HSE06 gives Sn substituting for P (site 2 of 2) in Al7P4As3 (C2) (1 in 8) a theoretical widest gap near the Fermi level of 0.873 eV, a theoretical gap between filled and empty levels of 0.169 eV, a net spin moment of the cell of 1 μB and a largest spin moment on one atom of 0.246 μB.
HSE06 gives the (001) ZrTaO<sub>4</sub> surface (P2<sub>1</sub>/c, monoclinic) (10.5 Å thick layer) a theoretical smallest direct gap of 1.129 eV.
LDA predicts that the (001) Cd<sub>3</sub>O<sub>2</sub>Cl<sub>2</sub> surface (P2<sub>1</sub>/c, monoclinic) (11.9 Å thick layer) has an ionization potential of 6.5 eV.
r2SCAN+SOC predicts that B<sub>i</sub><sup>0</sup> in Ca<sub>4</sub>Ag<sub>3</sub>Ge (R-3m, rhombohedral) (periodic cell with 32 atoms) has a density of states within about 0.4 eV of the Fermi level of 0.438 states/eV per atom.
rev-vdW-DF2 gives the (10-10) ZrIrP surface (P-62m, hexagonal) (11.0 Å thick layer) a density of states within about 0.2 eV of the Fermi level of 0.465 states/eV per atom.
PBEsol predicts that In<sub>Ni</sub> in BaNi<sub>2</sub>As<sub>2</sub>O<sub>8</sub> (R-3, rhombohedral) (1 of 8 replaced) has a net spin moment of the cell of 13 μB and a largest spin moment on one atom of 1.552 μB.
r²SCAN predicts that ordered Bi<sub>2</sub>SSe<sub>0.5</sub>Te<sub>1.5</sub> (Imm2, orthorhombic) has a density of 7.264 g/cm³, a mean distance to the nearest neighbour of 2.921 Å, a lattice constant a of 4.362 Å, a lattice constant b of 6.095 Å, a lattice constant c of 23.42 Å and a mean distance from Bi to its 6 nearest neighbours of 3.162 Å.
HSE06 predicts that ordered Cd<sub>0.75</sub>Zn<sub>0.25</sub>S<sub>0.5</sub>Te<sub>0.5</sub> (Pm, monoclinic) has a theoretical widest gap near the Fermi level of 1.391 eV and a theoretical gap between filled and empty levels of 1.391 eV.
PBEsol gives the (110) surface of W2Mo13 (P-1) (8.4 Å film) (remark: doubtful: a label or description may not fit the structure that was computed) a surface energy of 3.6 J/m².
BEEF-vdW gives La<sub>5</sub>InSe<sub>4</sub> (I4/m, tetragonal) a density of states within about 0.2 eV of the Fermi level of 0.553 states/eV per atom.
BLYP gives Bi<sub>Si</sub> (site 2 of 2) in Mg<sub>3</sub>FeAl<sub>9</sub>Si<sub>5</sub> (P31m, trigonal) (1 of 15 replaced) a density of states within about 0.4 eV of the Fermi level of 0.250 states/eV per atom.
r²SCAN gives the (001) surface plane of nickel metasilicate (NiSiO<sub>3</sub>) (C2/c, monoclinic) (7.3 Å thick layer) (remark: doubtful: the cells may differ in a second way, such as a distortion that only some of them made, so their differences needn't come from the stated change) an ionization potential of 6.3 eV.
PBEsol gives Ti<sub>Pd</sub> (site 1 of 2) in D022 TaPd<sub>3</sub> (I4/mmm, tetragonal) (1 of 27 replaced) a density of states within about 0.4 eV of the Fermi level of 0.476 states/eV per atom.
PBEsol+DMFT predicts that the (101) surface of ThCr2Si2-type RbCo2Se2 (I4/mmm) (11.0 Å film) has a largest lasting moment of a d shell in the paramagnet of 1.732 μB and a largest instantaneous moment of a d shell of 1.967 μB.
MACE-MPA-0 (machine-learned potential) predicts that Ir<sub>16</sub>NiPt (C2/m, monoclinic) has a transverse speed of sound in a polycrystal of 3.028 km/s and an elastic Debye temperature of 414.4 K.
r2SCAN+rVV10+SOC predicts that Hf<sub>Zr</sub> (site 1 of 2) in Zr<sub>4</sub>C<sub>2</sub>SbS (P-6m2, hexagonal) (1 of 16 replaced) has a substitution energy of 0.1 eV.
HSE06 gives Ge<sub>Ni</sub><sup>0</sup> in Y<sub>2</sub>NiGe<sub>3</sub> (P6/mmm, hexagonal) (24-atom supercell, elemental reference states) (remark: doubtful: it includes the strain energy of another functional's geometry) a defect formation energy of 2.2 eV.
BEEF-vdW gives Sn<sub>P</sub> in ordered Mg<sub>0.5</sub>Zn<sub>0.5</sub>SiP<sub>2</sub> (I-4, tetragonal) (1 of 16 replaced) (remark: doubtful: it includes the strain energy of another functional's geometry) a substitution energy of 2.4 eV.
PBEsol gives ordered MgS<sub>0.2</sub>Te<sub>0.8</sub> (Imm2, orthorhombic) an energy of formation of -0.9 eV per atom.
PBEsol predicts that the (100) SrVCoP<sub>2</sub> surface (I-4m2, tetragonal) (3.8 Å thick layer) has a net moment of 0.4 μB per atom.
HSE06 predicts that NaLiPb2S3 (Cm) has a density of 4.871 g/cm³, a mean distance to the nearest neighbour of 2.579 Å, a lattice constant a of 13.90 Å, a lattice constant b of 4.229 Å, a lattice constant c of 6.855 Å and a β of the conventional cell of 113.8 °.
MACE-MPA-0 (machine-learned potential) gives the (100) Sr<sub>5</sub>N<sub>2</sub>Se<sub>2</sub> surface (C2/m, monoclinic) (11.5 Å thick layer) a surface energy of 0.3 J/m².
PBEsol gives the (100) SrPdAuAs<sub>2</sub> surface (P4/nmm, tetragonal) (6.7 Å thick layer) a surface energy of 0.9 J/m².
PBEsol predicts that NdAuSb<sub>2</sub> (P4/nmm, tetragonal) has a lattice constant a of 4.395 Å, a lattice constant c of 9.994 Å, a density of 10.06 g/cm³, a mean distance to the nearest neighbour of 2.997 Å and a shortest distance between two atoms of 2.847 Å.
LDA predicts that Ba6SnGeO2 (Fm-3m) has a volume of 30 Å³ per atom.
PBEsol predicts that O<sub>i</sub><sup>0</sup> in Sc<sub>4</sub>ZrCu (P4/mmm, tetragonal) (periodic cell with 24 atoms) has a density of states within about 0.4 eV of the Fermi level of 1.233 states/eV per atom.
optPBE-vdW predicts that a neutral Al vacancy in HfPd6Al (P4/mmm) (32-atom cell, from the pure elements) (remark: doubtful: it includes the strain energy of another functional's geometry) has a defect formation energy of 3.5 eV.
r²SCAN predicts that the (010) ordered Ga<sub>0.8</sub>Al<sub>0.2</sub>As<sub>0.2</sub>Sb<sub>0.8</sub> surface (Cm, monoclinic) (8.5 Å thick layer) has a surface energy of 0.6 J/m².
r2SCAN+rVV10 predicts that the (001) MnFeB<sub>3</sub> surface (Cmcm, orthorhombic) (10.3 Å thick layer) has a work function of 5.2 eV.
r2SCAN+D3(BJ)-ATM gives Va<sub>Se</sub><sup>0</sup> (site 1 of 3) in a sheet of ordered W<sub>0.5</sub>Mo<sub>0.5</sub>S<sub>0.5</sub>Se<sub>1.5</sub> (36-atom supercell, elemental reference states) a defect formation energy of 2.7 eV.
HSE06 predicts that the (100) surface of YPt2Si (Pnma) (7.3 Å film) has a theoretical band gap of 0.0 eV.
r²SCAN predicts that a neutral Mn vacancy in a sheet of MnSnS4 (36-atom cell) has a net spin moment of the cell of 11 μB and a largest spin moment on one atom of 3.176 μB.